DFT results

MACE-MPA-0+D3(BJ) (machine-learned potential) run on SnPt₂S₃Se₃ (Cm) finished: lowest optical phonon at the zone centre (negative if imaginary) = 58.72 cm⁻¹